TiMo2ReSe8 (P-6m2) by r²SCAN (remark: doubtful: it includes the strain energy of another functional's geometry) → formation energy -0.7 eV/atom
GeSi2 (P3m1) by BLYP (remark: doubtful: it includes the strain energy of another functional's geometry) → formation energy 0.1 eV/atom
Sn$_2$AgAs$_2$ (R-3m) by PBEsol → formation energy 0.0 eV/atom
TiSiC2 (R3m) by r²SCAN → formation energy -0.2 eV/atom
CoNiF$_2$Cl$_2$ (Cmmm) by PBEsol → formation energy -1.2 eV/atom
CdCu$_2$SiTe$_4$ (I-42m) by PBE → formation energy -0.2 eV/atom
Sn2CS2 (I4/mmm) by PBE+D3(BJ) → formation energy 0.4 eV/atom
NbFeS$_4$ (P-6m2), spin-polarized, FM by PBE (remark: doubtful: it includes the strain energy of another functional's geometry) → formation energy -0.6 eV/atom
GaIn$_3$P$_4$ (R3m) by PET-OMat-S (machine-learned potential) → formation energy -0.3 eV/atom
Al$_6$GaAs$_6$Sb (R3m) by optB88-vdW → formation energy -0.5 eV/atom
InF$_3$ (P321) by PBEsol → formation energy -2.5 eV/atom; vs experimental value: InF3 (R-3c): formation enthalpy = -1189 kJ/mol
Al$_2$InP$_3$ (P3m1) by PBEsol → formation energy -0.4 eV/atom